monoclinic Pb$_3$GeSe$_4$ in C2/m
functional: r2SCAN+rVV10
remark: doubtful: the gap is so narrow that the bands may be inverted
orientationally averaged effective hole mass (harmonic average): 0.381 mₑ